Computed values

Calculations on the (30-1) facet of ordered CuBSe0.5S1.5 [C2, No. 5] with r2SCAN yield a surface energy of 0.41 J m⁻².

Calculations on Mo2SiSe2S4 [P21/m] with r2SCAN+rVV10 yield a maximum over directions of the lattice thermal conductivity (LTC) at room temperature using r²SCAN with a dispersion correction of 52.3 W/m-K.

With r2SCAN, we obtain for Sr4Ge3O10 [I4/mmm, No. 139] a shear modulus μ of 104 GPa and an elastic modulus (E) of 258 GPa.

With r2SCANh, we obtain for barium cuprate [Cmcm, No. 63] a formation enthalpy of -1.88 eV per atom.